Computed values

HISS gives C6H8N2O2 (P21/c, No. 14) a calculated direct gap Eg,dir of 3.554 eV and a hole effective mass (harmonic mean over directions) of 2.460 mₑ.
DFT (LDA) gives TlIF6 (R-3m, No. 166) an average volume per atom of 16.2 Å³/atom.
DFT-PBEsol gives CsGeSbCl6 (P312, No. 149) (remark: without LO-TO splitting) a highest optical phonon frequency at Γ of 244 cm^-1.
r2SCAN+D3(BJ) predicts that Sn3S2Se2Te2 (P3m1, No. 156) (P3m1 chemical order, 33% hetero-pairs) has an average volume per atom of 27.2 Å³/atom.
PET-OMat-S (machine-learned potential) predicts that Al4CoTi2 (Cm, No. 8) has a ΔEf of -0.31 eV/atom.
DFT-PBEsol gives Bi2AuCuTe6 (Cm, No. 8) (+0.8% strain applied along the [001] axis) a strain energy per atom of 0.259 meV per atom and a σ (uniaxial, tension positive) of 0.326 GPa.
DFT (r2SCAN) gives TiMn2Pt (P4/mmm) (spins up-down-up-down) a net magnetization of 0.00 μ_B/atom.
MS-PBEl predicts that Fe2Mn2Ge2N (C2/m, No. 12) (remark: doubtful: it includes the strain energy of another functional's geometry) has a ΔEf of 0.03 eV/atom.